F bound to the Zr vacancy in zirconium boride (No. 191) was studied in r2SCAN (remark: not checked against measurements), where its log10 of the vacancy concentration per host atom required to trap 50% of the F at 100 °C equals -43.1, its log10 of the vacancy concentration per host atom required to trap 50% of the F at 400 °C equals -24.6 and its log10 of the vacancy concentration per host atom required to trap 50% of the F at 800 °C equals -16.0.

Within r2SCAN on rescaled RPBE geometries, the bound vacancy–fluorine pair in cobalt metal (No. 194) (spin-polarized, FM order) (remark: not checked against measurements; this functional tends to overestimate metals' moments) is found to have a log10 of the vacancy concentration per host atom required to trap 50% of the F at 100 °C of -38.1, a log10 of the vacancy concentration per host atom required to trap 50% of the F at 400 °C of -21.6 and a log10 of the vacancy concentration per host atom required to trap 50% of the F at 800 °C of -13.9.

Within RPBE on rescaled r2SCAN geometries, F bound to the B vacancy in hafnium diboride (No. 191) (remark: not checked against measurements) is found to have a log10 of the vacancy concentration per host atom required to trap 50% of the F at 100 °C of -42.6, a log10 of the vacancy concentration per host atom required to trap 50% of the F at 400 °C of -23.8 and a log10 of the vacancy concentration per host atom required to trap 50% of the F at 800 °C of -15.1.